Calculated properties

V7Mn8Si (Pm-3m)
functional: r²SCAN
calculated band gap: 0.0 eV

Zn$_3$TeS$_2$ (P3$_1$)
functional: HSE06
calculated band gap: 2.5 eV

MgBe2H6 (C2/c)
functional: HSE06
calculated band gap: 5.9 eV

LiAlH$_4$ (Pbcn)
functional: HSE06
calculated band gap: 4.2 eV